[HSE06] hexagonal La2O3 (space group P-3m1), Fe on La's site, charge 0, spin 5/2, about C3v symmetry, nucleus: La with 7 O at 2.37 to 2.77 Å, 3.93 Å from the atom with the most spin, mean of 6 alike (remark: hardly checked against measurements for such a metal; the isotropic part lacks core polarization): isotropic hyperfine constant a_iso of ¹³⁹La = 2.79 MHz, ¹³⁹La dipolar hyperfine term A_dip (A∥ = A_iso + 2A_dip) = 0.49 MHz